Simulation summary

We ran SevenNet-l3i5 (machine-learned potential) on Al2SSeTe (Cm) (constrained to the Ga2SSeTe lattice) and found that its Voigt–Reuss–Hill shear modulus is 15.29 GPa, its modulus of elasticity (Hill average) is 37.47 GPa, its polycrystalline Poisson's ratio ν (Hill average) is 0.225, its polycrystalline P-wave velocity is 3.517 km/s, its shear sound speed (polycrystalline) is 2.095 km/s and its Debye temperature from elastic wave velocities is 227.7 K.

When Y3PdIn5 (P-62m) is calculated with PET-MAD-S 1.6 (machine-learned potential), the Voigt–Reuss–Hill shear modulus is 40.84 GPa, the modulus of elasticity (Hill average) is 103.4 GPa, the elastic constant C11 is 128.4 GPa, the elastic constant C12 is 56.61 GPa, the elastic constant C13 is 50.41 GPa and the elastic constant C33 is 99.39 GPa.

We ran PET-OMat-S (machine-learned potential) on Pt5TiGe3 (Amm2) and found that its Voigt–Reuss–Hill shear modulus is 23.56 GPa, its modulus of elasticity (Hill average) is 67.19 GPa, its polycrystalline Poisson's ratio ν (Hill average) is 0.426, its polycrystalline P-wave velocity is 3.596 km/s, its shear sound speed (polycrystalline) is 1.293 km/s and its Debye temperature from elastic wave velocities is 172.7 K.

We ran PET-OMat-S (machine-learned potential) on Ga5P4Sb (R3m) and found that its Voigt–Reuss–Hill shear modulus is 39.83 GPa, its modulus of elasticity (Hill average) is 99.20 GPa, its elastic constant C11 is 120.1 GPa, its elastic constant C12 is 37.06 GPa, its elastic constant C13 is 32.92 GPa and its elastic constant C33 is 139.1 GPa.

We ran DFT (r2SCAN) on Cd2MnPN4 (Fmm2) and found that its Voigt–Reuss–Hill shear modulus is 66.71 GPa, its modulus of elasticity (Hill average) is 175.5 GPa, its maximum zone-centre vibrational frequency of the computational cell is 863.9 cm⁻¹, its highest spin moment of any atom is 3.499 μB, its polycrystalline Poisson's ratio ν (Hill average) is 0.316 and its polycrystalline P-wave velocity is 6.372 km/s.

We ran DFT-PBEsol on Na2MgH4 (I4/mmm) and found that its Voigt–Reuss–Hill shear modulus is 23.50 GPa, its modulus of elasticity (Hill average) is 56.44 GPa, its elastic constant C12 is 13.02 GPa, its elastic constant C13 is 18.53 GPa and its elastic constant C33 is 59.37 GPa.

We ran MACE-MPA-0 (machine-learned potential) on Ta2Nb3Au (Cmmm) and found that its Voigt–Reuss–Hill shear modulus is 47.37 GPa, its modulus of elasticity (Hill average) is 130.6 GPa, its polycrystalline Poisson's ratio ν (Hill average) is 0.379, its polycrystalline P-wave velocity is 4.350 km/s, its shear sound speed (polycrystalline) is 1.924 km/s and its Debye temperature from elastic wave velocities is 246.2 K.

When PdInF6 (P2/c) is calculated with PET-MAD-S 1.6 (machine-learned potential), the Voigt–Reuss–Hill shear modulus is 24.07 GPa, the modulus of elasticity (Hill average) is 57.04 GPa, the maximum zone-centre vibrational frequency of the computational cell is 553.8 cm⁻¹, the ΔE vs. P-1 order is -48.93 meV/atom, the polycrystalline Poisson's ratio ν (Hill average) is 0.185 and the polycrystalline P-wave velocity is 3.491 km/s.

When NaHF2 (R-3m) is calculated with DFT-PBEsol, the Voigt–Reuss–Hill shear modulus is 10.75 GPa, the modulus of elasticity (Hill average) is 29.14 GPa, the elastic constant C11 is 43.81 GPa, the elastic constant C12 is 18.07 GPa and the elastic constant C13 is 27.36 GPa.

When Ta8Nb2Pt (C2/m) is calculated with PET-OMat-S (machine-learned potential), the Voigt–Reuss–Hill shear modulus is 47.73 GPa, the modulus of elasticity (Hill average) is 132.2 GPa, the polycrystalline Poisson's ratio ν (Hill average) is 0.385, the polycrystalline P-wave velocity is 4.076 km/s, the shear sound speed (polycrystalline) is 1.762 km/s and the Debye temperature from elastic wave velocities is 226.3 K.

We ran MACE-MPA-0 (machine-learned potential) on RbNaZnO2 (C2/c) and found that its Voigt–Reuss–Hill shear modulus is 16.57 GPa, its modulus of elasticity (Hill average) is 44.68 GPa, its polycrystalline Poisson's ratio ν (Hill average) is 0.348, its polycrystalline P-wave velocity is 4.152 km/s, its shear sound speed (polycrystalline) is 2.003 km/s and its Debye temperature from elastic wave velocities is 263.0 K.

When ZrSn4S4Se6 (P3m1) is calculated with PET-OMat-S+D3(BJ) (machine-learned potential), the Voigt–Reuss–Hill shear modulus is 18.15 GPa, the modulus of elasticity (Hill average) is 45.35 GPa, the elastic constant C11 is 105.9 GPa, the elastic constant C12 is 30.62 GPa, the elastic constant C13 is 13.48 GPa and the elastic constant C33 is 22.85 GPa.

When InGa2Te3 (C2/m) is calculated with PET-OMAD-S+D3(BJ) (machine-learned potential), the Voigt–Reuss–Hill shear modulus is 16.33 GPa, the modulus of elasticity (Hill average) is 41.68 GPa and the polycrystalline Poisson's ratio ν (Hill average) is 0.277.

When V3ZnN2 (P63/mmc) is calculated with PET-MAD-S 1.6 (machine-learned potential), the Voigt–Reuss–Hill shear modulus is 101.5 GPa, the modulus of elasticity (Hill average) is 255.2 GPa, the elastic constant C11 is 298.3 GPa, the elastic constant C12 is 99.45 GPa, the elastic constant C13 is 120.2 GPa and the elastic constant C33 is 303.6 GPa.

When CTe2 (Ibam) is calculated with rVV10, the Voigt–Reuss–Hill shear modulus is 5.55 GPa, the modulus of elasticity (Hill average) is 14.06 GPa and the polycrystalline Poisson's ratio ν (Hill average) is 0.268.

When Fe4Pt3Ni (Pmmm) is calculated with PET-OMat-S (machine-learned potential), the Voigt–Reuss–Hill shear modulus is 86.21 GPa, the modulus of elasticity (Hill average) is 220.8 GPa, the polycrystalline Poisson's ratio ν (Hill average) is 0.281, the polycrystalline P-wave velocity is 4.574 km/s, the shear sound speed (polycrystalline) is 2.525 km/s and the Debye temperature from elastic wave velocities is 353.4 K.